Calculated properties

gaseous SbBr, name: antimony monobromide / G0W0@ωB97X-D3(BJ)//ωB97X-D3(BJ) (remark: not checked against measurements) / electron binding energy of occupied level 1, numbered downward from the highest with degenerate levels taken together 8.6 eV / electron binding energy of occupied level 2, numbered downward from the highest with degenerate levels taken together 10.9 eV / electron binding energy of occupied level 3, numbered downward from the highest with degenerate levels taken together 11.4 eV / electron binding energy of occupied level 4, numbered downward from the highest with degenerate levels taken together 11.9 eV / electron binding energy of occupied level 5, numbered downward from the highest with degenerate levels taken together 16.0 eV / electron binding energy of occupied level 6, numbered downward from the highest with degenerate levels taken together 17.6 eV
gaseous SbO2(OH), name: hydroxodioxoantimony / G0W0@ωB97X-D3(BJ)//ωB97X-D3(BJ) / electron binding energy of occupied level 1, numbered downward from the highest with degenerate levels taken together 11.6 eV
gaseous CFBr, name: bromofluoromethylene / G0W0@ωB97X-D3(BJ)//ωB97X-D3(BJ) / electron binding energy of occupied level 1, numbered downward from the highest with degenerate levels taken together 10.6 eV / electron binding energy of occupied level 2, numbered downward from the highest with degenerate levels taken together 11.9 eV / electron binding energy of occupied level 3, numbered downward from the highest with degenerate levels taken together 12.0 eV / electron binding energy of occupied level 4, numbered downward from the highest with degenerate levels taken together 16.5 eV / electron binding energy of occupied level 5, numbered downward from the highest with degenerate levels taken together 18.5 eV
gaseous Mo(C2H4)(CO)4, name: tetracarbonyl(ethylene)molybdenum / G0W0@ωB97X-D3(BJ)//ωB97X-D3(BJ) (remark: not checked against measurements) / electron binding energy of occupied level 1, numbered downward from the highest with degenerate levels taken together 7.8 eV / electron binding energy of occupied level 2, numbered downward from the highest with degenerate levels taken together 8.0 eV / electron binding energy of occupied level 3, numbered downward from the highest with degenerate levels taken together 8.4 eV / electron binding energy of occupied level 4, numbered downward from the highest with degenerate levels taken together 11.1 eV / electron binding energy of occupied level 5, numbered downward from the highest with degenerate levels taken together 13.5 eV / electron binding energy of occupied level 6, numbered downward from the highest with degenerate levels taken together 13.6 eV
gaseous Ti(OiPr)4, name: tetraisopropoxotitanium (TTIP) / G0W0@ωB97X-D3(BJ)//ωB97X-D3(BJ) (remark: not checked against measurements) / electron binding energy of occupied level 1, numbered downward from the highest with degenerate levels taken together 9.6 eV / electron binding energy of occupied level 2, numbered downward from the highest with degenerate levels taken together 9.7 eV / electron binding energy of occupied level 3, numbered downward from the highest with degenerate levels taken together 10.4 eV / electron binding energy of occupied level 4, numbered downward from the highest with degenerate levels taken together 10.6 eV / electron binding energy of occupied level 5, numbered downward from the highest with degenerate levels taken together 10.9 eV / electron binding energy of occupied level 6, numbered downward from the highest with degenerate levels taken together 12.6 eV
gaseous HfCp2(OMe), name: bis(cyclopentadienyl)(methoxo)hafnium / G0W0@ωB97X-D3(BJ)//ωB97X-D3(BJ) (remark: not checked against measurements) / electron binding energy of occupied level 1, numbered downward from the highest with degenerate levels taken together 5.4 eV / electron binding energy of occupied level 2, numbered downward from the highest with degenerate levels taken together 8.2 eV / electron binding energy of occupied level 3, numbered downward from the highest with degenerate levels taken together 8.8 eV / electron binding energy of occupied level 4, numbered downward from the highest with degenerate levels taken together 9.1 eV / electron binding energy of occupied level 5, numbered downward from the highest with degenerate levels taken together 9.3 eV / electron binding energy of occupied level 6, numbered downward from the highest with degenerate levels taken together 10.0 eV
gaseous MoBr(CO), name: bromo(carbonyl)molybdenum / G0W0@ωB97X-D3(BJ)//ωB97X-D3(BJ) (remark: not checked against measurements) / electron binding energy of occupied level 1, numbered downward from the highest with degenerate levels taken together 8.6 eV / electron binding energy of occupied level 2, numbered downward from the highest with degenerate levels taken together 8.8 eV / electron binding energy of occupied level 3, numbered downward from the highest with degenerate levels taken together 9.4 eV / electron binding energy of occupied level 4, numbered downward from the highest with degenerate levels taken together 10.1 eV / electron binding energy of occupied level 5, numbered downward from the highest with degenerate levels taken together 10.8 eV / electron binding energy of occupied level 6, numbered downward from the highest with degenerate levels taken together 10.9 eV
gaseous RhO(OH), name: hydroxooxorhodium / G0W0@ωB97X-D3(BJ)//ωB97X-D3(BJ) (remark: not checked against measurements) / electron binding energy of occupied level 1, numbered downward from the highest with degenerate levels taken together 9.5 eV / electron binding energy of occupied level 2, numbered downward from the highest with degenerate levels taken together 10.0 eV / electron binding energy of occupied level 3, numbered downward from the highest with degenerate levels taken together 10.1 eV / electron binding energy of occupied level 4, numbered downward from the highest with degenerate levels taken together 10.7 eV / electron binding energy of occupied level 5, numbered downward from the highest with degenerate levels taken together 11.1 eV / electron binding energy of occupied level 6, numbered downward from the highest with degenerate levels taken together 11.8 eV